{"formula": "titanium platinum selenide (Ti3PtSe8)", "sg": "P-3m1", "xc": "HSE06+D3(BJ)", "density of states within about 0.4 eV of the Fermi level [states/eV per atom]": 0.173}
{"formula": "niobium titanium carbide (NbTi5C6)", "sg": "P-3m1", "case": "uniaxial [0001] strain of +3%", "xc": "HSE06", "density of states within about 0.4 eV of the Fermi level [states/eV per atom]": 0.162, "energy relative to the unstrained cell [meV/atom]": 14.70, "uniaxial stress, positive in tension [GPa]": 15.15}
{"formula": "lanthanum gallium silicide (La4Ga3Si5)", "sg": "Cm", "xc": "HSE06", "density of states within about 0.4 eV of the Fermi level [states/eV per atom]": 0.350}
{"formula": "calcium cobalt gold germanide (CaCoAuGe2)", "sg": "F222", "xc": "MS1", "density of states within about 0.4 eV of the Fermi level [states/eV per atom]": 0.384, "spin polarisation near the Fermi level [%]": -0.58, "largest spin moment on one atom [μB]": 1.597}